## zinc-blende CdTe (space group #216), temperature: 300
Boltzmann equation in the hybrid HSE06 results
mean phonon thermal conductivity at 300 K from Boltzmann transport with the HSE06 hybrid functional: 6.80 W/mK
lattice contribution to the thermal conductivity at 300 K, minimized over direction (Boltzmann equation, HSE06 hybrid functional): 6.80 W/mK
max-to-min anisotropy ratio of the phonon thermal conductivity at 300 K from HSE06 BTE calculations: 1.00
HSE06 mean relative line width of the phonon modes at 300 K from the Peierls-Boltzmann equation: 2.20 %
lab value: thermal conductivity 5.85 W/(m K) (sphalerite, 300 K)

## CuPt2Se4 (space group #10), temperature: 300
Boltzmann equation in the hybrid HSE06 results
mean phonon thermal conductivity at 300 K from Boltzmann transport with the HSE06 hybrid functional: 6.35 W/mK
lattice contribution to the thermal conductivity at 300 K, minimized over direction (Boltzmann equation, HSE06 hybrid functional): 5.32 W/mK
max-to-min anisotropy ratio of the phonon thermal conductivity at 300 K from HSE06 BTE calculations: 1.33
HSE06 mean relative line width of the phonon modes at 300 K from the Peierls-Boltzmann equation: 2.10 %
κ_C/(κ_P + κ_C) at 300 K (phonon BTE, HSE06): 2.56 %

## ordered Sc2Te0.5S2.5 (space group #12), temperature: 300
Boltzmann equation in the hybrid HSE06 results
mean phonon thermal conductivity at 300 K from Boltzmann transport with the HSE06 hybrid functional: 4.25 W/mK
lattice contribution to the thermal conductivity at 300 K, minimized over direction (Boltzmann equation, HSE06 hybrid functional): 2.18 W/mK
max-to-min anisotropy ratio of the phonon thermal conductivity at 300 K from HSE06 BTE calculations: 3.15
HSE06 mean relative line width of the phonon modes at 300 K from the Peierls-Boltzmann equation: 1.81 %
κ_C/(κ_P + κ_C) at 300 K (phonon BTE, HSE06): 5.12 %

## AgZn2GaS4 (space group #121), temperature: 300
Boltzmann equation in the hybrid HSE06 results
mean phonon thermal conductivity at 300 K from Boltzmann transport with the HSE06 hybrid functional: 5.69 W/mK
lattice contribution to the thermal conductivity at 300 K, minimized over direction (Boltzmann equation, HSE06 hybrid functional): 5.31 W/mK
max-to-min anisotropy ratio of the phonon thermal conductivity at 300 K from HSE06 BTE calculations: 1.11
HSE06 mean relative line width of the phonon modes at 300 K from the Peierls-Boltzmann equation: 1.80 %
κ_C/(κ_P + κ_C) at 300 K (phonon BTE, HSE06): 2.00 %

## Ca2PbSiN4 (space group #121), temperature: 300
Boltzmann equation in the hybrid HSE06 results
mean phonon thermal conductivity at 300 K from Boltzmann transport with the HSE06 hybrid functional: 16.46 W/mK
lattice contribution to the thermal conductivity at 300 K, minimized over direction (Boltzmann equation, HSE06 hybrid functional): 10.28 W/mK
max-to-min anisotropy ratio of the phonon thermal conductivity at 300 K from HSE06 BTE calculations: 1.90
HSE06 mean relative line width of the phonon modes at 300 K from the Peierls-Boltzmann equation: 1.07 %

## SrTeO4 (space group #60), temperature: 300
Boltzmann equation in the hybrid HSE06 results
mean phonon thermal conductivity at 300 K from Boltzmann transport with the HSE06 hybrid functional: 3.41 W/mK
lattice contribution to the thermal conductivity at 300 K, minimized over direction (Boltzmann equation, HSE06 hybrid functional): 2.24 W/mK
max-to-min anisotropy ratio of the phonon thermal conductivity at 300 K from HSE06 BTE calculations: 2.06
HSE06 mean relative line width of the phonon modes at 300 K from the Peierls-Boltzmann equation: 1.70 %
κ_C/(κ_P + κ_C) at 300 K (phonon BTE, HSE06): 6.00 %

## Na5VO5 (space group #57), temperature: 300
Boltzmann equation in the hybrid HSE06 results
mean phonon thermal conductivity at 300 K from Boltzmann transport with the HSE06 hybrid functional: 1.78 W/mK
lattice contribution to the thermal conductivity at 300 K, minimized over direction (Boltzmann equation, HSE06 hybrid functional): 1.45 W/mK
max-to-min anisotropy ratio of the phonon thermal conductivity at 300 K from HSE06 BTE calculations: 1.37
HSE06 mean relative line width of the phonon modes at 300 K from the Peierls-Boltzmann equation: 4.20 %
κ_C/(κ_P + κ_C) at 300 K (phonon BTE, HSE06): 34.33 %

## Mg3NiO4 (space group #221), temperature: 300
Boltzmann equation in the hybrid HSE06 results
remark: without scattering by spins
mean phonon thermal conductivity at 300 K from Boltzmann transport with the HSE06 hybrid functional: 37.68 W/mK
max-to-min anisotropy ratio of the phonon thermal conductivity at 300 K from HSE06 BTE calculations: 1.00

## MnCrF5 (space group #15), temperature: 300
Boltzmann equation in the hybrid HSE06 results
remark: without scattering by spins
mean phonon thermal conductivity at 300 K from Boltzmann transport with the HSE06 hybrid functional: 2.23 W/mK
lattice contribution to the thermal conductivity at 300 K, minimized over direction (Boltzmann equation, HSE06 hybrid functional): 1.42 W/mK
max-to-min anisotropy ratio of the phonon thermal conductivity at 300 K from HSE06 BTE calculations: 2.23

## hexagonal YGaO3 (space group #185), temperature: 300
Boltzmann equation in the hybrid HSE06 results
mean phonon thermal conductivity at 300 K from Boltzmann transport with the HSE06 hybrid functional: 10.32 W/mK
lattice contribution to the thermal conductivity at 300 K, minimized over direction (Boltzmann equation, HSE06 hybrid functional): 8.75 W/mK
max-to-min anisotropy ratio of the phonon thermal conductivity at 300 K from HSE06 BTE calculations: 1.54
HSE06 mean relative line width of the phonon modes at 300 K from the Peierls-Boltzmann equation: 2.99 %
κ_C/(κ_P + κ_C) at 300 K (phonon BTE, HSE06): 7.87 %

## ErBiO3 (space group #161), temperature: 300
Boltzmann equation in the hybrid HSE06 results
mean phonon thermal conductivity at 300 K from Boltzmann transport with the HSE06 hybrid functional: 4.58 W/mK
lattice contribution to the thermal conductivity at 300 K, minimized over direction (Boltzmann equation, HSE06 hybrid functional): 4.40 W/mK
max-to-min anisotropy ratio of the phonon thermal conductivity at 300 K from HSE06 BTE calculations: 1.06
HSE06 mean relative line width of the phonon modes at 300 K from the Peierls-Boltzmann equation: 2.88 %
κ_C/(κ_P + κ_C) at 300 K (phonon BTE, HSE06): 5.32 %

## Ag2ZnSiTe4 (space group #82), temperature: 300
Boltzmann equation in the hybrid HSE06 results
mean phonon thermal conductivity at 300 K from Boltzmann transport with the HSE06 hybrid functional: 1.40 W/mK
lattice contribution to the thermal conductivity at 300 K, minimized over direction (Boltzmann equation, HSE06 hybrid functional): 1.38 W/mK
max-to-min anisotropy ratio of the phonon thermal conductivity at 300 K from HSE06 BTE calculations: 1.03
HSE06 mean relative line width of the phonon modes at 300 K from the Peierls-Boltzmann equation: 3.55 %
κ_C/(κ_P + κ_C) at 300 K (phonon BTE, HSE06): 6.21 %

## ordered Sr0.25Ca0.75O (space group #12), temperature: 300
Boltzmann equation in the hybrid HSE06 results
mean phonon thermal conductivity at 300 K from Boltzmann transport with the HSE06 hybrid functional: 7.40 W/mK
lattice contribution to the thermal conductivity at 300 K, minimized over direction (Boltzmann equation, HSE06 hybrid functional): 6.25 W/mK
max-to-min anisotropy ratio of the phonon thermal conductivity at 300 K from HSE06 BTE calculations: 1.41
HSE06 mean relative line width of the phonon modes at 300 K from the Peierls-Boltzmann equation: 2.12 %
κ_C/(κ_P + κ_C) at 300 K (phonon BTE, HSE06): 4.66 %

## CuAu-type In0.5Ga0.5As, temperature: 300
Boltzmann equation in the hybrid HSE06 results
mean phonon thermal conductivity at 300 K from Boltzmann transport with the HSE06 hybrid functional: 21.91 W/mK
lattice contribution to the thermal conductivity at 300 K, minimized over direction (Boltzmann equation, HSE06 hybrid functional): 19.73 W/mK
max-to-min anisotropy ratio of the phonon thermal conductivity at 300 K from HSE06 BTE calculations: 1.17
HSE06 mean relative line width of the phonon modes at 300 K from the Peierls-Boltzmann equation: 0.78 %
κ_C/(κ_P + κ_C) at 300 K (phonon BTE, HSE06): 0.31 %
lab value: In0.5Ga0.5As (alloy, F-43m): thermal conductivity 0.05 W/(cm K) (polycrystal, lattice part, minimum of the alloy series)

## Bi2MgO6 (space group P42/mnm), temperature: 300
Boltzmann equation in the hybrid HSE06 results
mean phonon thermal conductivity at 300 K from Boltzmann transport with the HSE06 hybrid functional: 13.98 W/mK
lattice contribution to the thermal conductivity at 300 K, minimized over direction (Boltzmann equation, HSE06 hybrid functional): 13.43 W/mK
max-to-min anisotropy ratio of the phonon thermal conductivity at 300 K from HSE06 BTE calculations: 1.12
HSE06 mean relative line width of the phonon modes at 300 K from the Peierls-Boltzmann equation: 1.31 %
κ_C/(κ_P + κ_C) at 300 K (phonon BTE, HSE06): 2.01 %

## Gd3CuO6 (space group #2), temperature: 300
Boltzmann equation in the hybrid HSE06 results
remark: without scattering by spins
mean phonon thermal conductivity at 300 K from Boltzmann transport with the HSE06 hybrid functional: 3.59 W/mK
lattice contribution to the thermal conductivity at 300 K, minimized over direction (Boltzmann equation, HSE06 hybrid functional): 2.99 W/mK
max-to-min anisotropy ratio of the phonon thermal conductivity at 300 K from HSE06 BTE calculations: 1.38